Al5AsSb4 (R3m), -1% biaxial strain in the (0001) plane | PET-OMat-S (machine-learned potential) | energy relative to the unstrained cell: 2.091 meV/atom | mean in-plane stress, positive in tension: -1.177 GPa
CrMoN₂ (P3̄m1), -0.75% (112̄0) biaxial strain | MACE-MPA-0 (machine-learned potential) | energy relative to the unstrained cell: 2.391 meV/atom | mean in-plane stress, positive in tension: -5.532 GPa
Ga3Al3N5P (Cm), +3% biaxial strain in the (001) plane, other dimensions held | MACE-MPA-0 (machine-learned potential) | energy relative to the unstrained cell: 21.82 meV/atom | mean in-plane stress, positive in tension: 8.677 GPa
ordered MoSe₀.₂₅Te₁.₇₅ (Pm), -1.6% (001) biaxial strain | rev-vdW-DF2 | energy relative to the unstrained cell: 6.560 meV/atom | mean in-plane stress, positive in tension: -2.644 GPa
BaSrTi2O6 (P4mm), +2.4% uniaxial strain along [100], other dimensions held | PET-OMAD-S (machine-learned potential) | energy relative to the unstrained cell: 6.078 meV/atom | uniaxial stress, positive in tension: 6.422 GPa
Fe₂Pt₃ (R3̄m), -1.5% (0001) biaxial strain | LDA (remark: doubtful) | energy relative to the unstrained cell: 6.483 meV/atom
CaMgFeH₆ (F4̄3m), +1.5% (110) biaxial strain | PBEsol | energy relative to the unstrained cell: 1.278 meV/atom | mean in-plane stress, positive in tension: 2.162 GPa
ordered In₀.₅Ga₀.₅Te (I222), -1.5% (001) biaxial strain | PBE | energy relative to the unstrained cell: 2.096 meV/atom | mean in-plane stress, positive in tension: -0.733 GPa